Calculated properties

We ran PBEsol on ZrSn in Cmcm and found that its frequency of the lowest Γ-point optical mode (negative values denote imaginary frequencies) is 72.22 1/cm.
When Sr3Ti2PbO9 in P-3m1 is calculated with CAM-B3LYP, the computed E_g is 7.0 eV.
We ran HSE06 on TiMo5 in C2/m and found that its computed E_g is 0.0 eV.
When RhPdZnGa in Cmm2 is calculated with HSE06, the density of states within about 0.4 eV of the Fermi energy is 0.252 states/eV per atom.
When Zr3HfCN3 in I4mm is calculated with MACE-MPA-0 (machine-learned potential), the ΔH_f is -1.6 eV/atom.
When La2NiGa in P4/mmm is calculated with PBEsol, the stiffness matrix element C13 is 53.57 GPa, the stiffness matrix element C33 is 78.50 GPa, the stiffness matrix element C44 is 14.11 GPa, the direction-averaged Drude plasma frequency is 3.982 eV, the ħω_p,ab is 3.920 eV and the product of resistivity and electron mean free path, averaged over directions is 14.26 10⁻¹⁶ Ω m².
We ran LDA on Ru2RhPt in P2/m (remark: doubtful: the average over energy may be far from the value at the Fermi level itself, and can even change the other way) and found that its density of states within about 0.2 eV of the Fermi energy is 1.180 states/eV per atom.
When GeSi3C3Sn in Cm is calculated with PBEsol on HSE06 bands+SOC (remark: doubtful), the hole mobility perpendicular to the strained plane at room temperature is 51.97 cm²/Vs.
When ZrTi5C6 in P-3m1 is calculated with r2SCAN, the ρ(300 K) is 15 μΩ-cm.
We ran HSE06 on ordered Ga0.5Al0.5N in R-3m (applied [0001]–[1-100] shear of +1.5%) and found that its computed E_g (direct) is 4.141 eV.
When Li3Al in Fm-3m is calculated with HSE06, the computed E_g is 0.0 eV.
When WPd3 in I4/mmm (under 10 GPa) is calculated with r2SCAN, the atomic volume is 14 A^3/atom.
When LaCuTe in P4/nmm is calculated with PBEsol, the ΔH_f is -0.7 eV/atom.
We ran HSE06 on L12 AuTi3 and found that its frequency of the lowest Γ-point optical mode (negative values denote imaginary frequencies) is 137.8 1/cm.
We ran PBEsol on K2GeBr4 in C2/m ((001) biaxial strain, ε_∥ = +1%, ε_⊥ = 0) and found that its strain-induced change in total energy is 0.732 meV atom⁻¹ and its average in-plane stress (tensile positive) is 0.367 GPa.
When Sn3Ge2Si3 in P3m1 (at 2 GPa) is calculated with HISS, the computed E_g is 0.0 eV.